First-principles data

Crystal  Case  Method  Remark  Product N-C bond length (new bond) [Å]
amorphous Si3N4 with 4.3 F and 4.3 NH per nm²  etch step (*N)SiF3 + CHF3(g) → *N(CHF2) + SiF4(g) (CHF3 breaking the last Si-N back bond; once the site has reacted with 2 HF), at the Si that starts bonded to F at 1.57, F at 1.58, F at 1.58 and N at 1.67 Å, whose 1.67 Å bond breaks, 1.16 nm² cell  r2SCAN+rVV10  its edge-sharing tetrahedra may be unusually reactive; one patch of a glass that a learned potential made; one site of one small amorphous model; the surface is metastable, as it has a lower form  1.39